First-principles data

SrCaHf3O8 in Cm by r2SCAN+D3(BJ)-ATM (remark: doubtful: it includes the strain energy of another functional's geometry) => energy of mixing from Ca2Hf3O8 and Sr2Hf3O8 in the C2/m structure 4.559 meV/atom